Calculated properties

Task: estimate the r2SCAN meta-GGA result for an O atom (bonded to 2 In, 1 Ga and 1 Zn; 3.39 Å from the defect) at an O vacancy (charge 0; the missing O was bonded to 3 In and 1 Ga; nearest metals In at 1.6 Å, In at 2.2 Å, In at 2.5 Å, Ga at 2.6 Å and Zn at 3.4 Å) in amorphous InGaZnO4 of low density (4.75 g/cm³) (remark: such values missed their lab check; a learned potential made the glass).
Answer: ¹⁷O C_Q -3.30 MHz and EFG tensor asymmetry 0.20